When a neutral Pd vacancy in Ba2PdO3 (Immm) (30-atom cell, from the pure elements) is calculated with DFT (PBE), the ΔE_f is 1.16 eV. When AlAu2Mg (P63/mmc, hexagonal) is calculated with DFT (PBE) (remark: without LO-TO splitting), the highest phonon wavenumber at q = 0 (without LO–TO splitting) is 270 1/cm. When a two-dimensional crystal of ordered Sn0.5Ge0.5S (Pmc21, orthorhombic) (4 monolayers) is calculated with DFT-LDA (remark: doubtful), the E_vac − E_VBM is 3.91 eV. We ran PET-OMat-S (machine-learned potential) on the (110) face of Nb (Im-3m, cubic) (11.7-Å-thick slab) and found that its surface energy per unit area is 1.98 J/m^2. In the lab, Nb (Im-3m) shows a mean surface energy of 2.1 J/m² (high temperature, printed temperature unit doubtful).